PBEsol gives the (100) surface of In2Ga3As5 (C2) (13.8 Å film) an ionization potential of 4.7 eV. PBE+D3(BJ) predicts that a two-dimensional (2D) nanosheet of bismuth(III) telluride (R-3m, #166) (thickness of 3 layers) has an ionization potential of 4.9 eV. In experiments on Bi2Te3 (R-3m), the ionisation energy is 5.3 eV (photoemission threshold).